formula & symmetry & functional & remark & result \\
\hline
Zr-Ni-Zn compound Zr2NiZn & P4/mmm & DFT-r2SCAN & - & DOS within ~0.2 eV of EF 1.027 states/eV per atom; average Fermi velocity 2.673 10⁵ m/s \\
lithium aluminum iridium oxide (Li2AlIrO4) & P2/m & DFT-PBEsol & - & frequency of the lowest Γ-point optical mode (negative values denote imaginary frequencies) 139.4 1/cm; mean high-frequency relative permittivity 4.540; zero-frequency electronic refractive index (directional average) 2.131 \\
InGa5Sb6 & Pmm2 & PET-OMat-S (machine-learned potential) & without LO-TO splitting & highest Γ-point phonon frequency 207 1/cm \\
CsK2CeCl6 & R3 & MACE-MPA-0 (machine-learned potential) & - & frequency of the lowest Γ-point optical mode (negative values denote imaginary frequencies) 33.75 1/cm \\